Within DFT-r2SCAN, the (01-12) surface of NiSnF6 (space group R-3) is found to have an intramolecular bond distance in adsorbed CO of 1.120 Å.
Within DFT-r2SCAN, Mg2PdF6(100) surface (space group P42/mnm, #136) is found to have an intramolecular bond distance in adsorbed CO of 1.134 Å.
Within r²SCAN+rVV10, the (010) surface of NaSc6RuI12 (space group P1) is found to have an intramolecular bond distance in adsorbed CO of 1.125 Å.